* Pb₂Si₃C₃Sn₂ (R3m, No. 160), in the unit cell of Ge₂Si₃C₃Sn₂: DFT-LDA density of states within about 0.2 eV of the Fermi energy 0.312 states/eV per atom